Calculated properties

Within binary-encounter-Bethe (BEB) theory on G0W0 levels//ωB97X-D3(BJ), gaseous SeH(NiPr2) (name: (diisopropylamido)hydridoselenium) (remark: not checked against measurements) is found to have a total ionisation cross section σ_ion for 10 eV electrons of 0.540 Å², a total ionisation cross section σ_ion for 12 eV electrons of 1.42 Å², a total ionisation cross section σ_ion for 15 eV electrons of 4.08 Å², a total ionisation cross section σ_ion for 20 eV electrons of 9.80 Å², a total ionisation cross section σ_ion for 30 eV electrons of 17.8 Å² and a total ionisation cross section σ_ion for 50 eV electrons of 24.0 Å².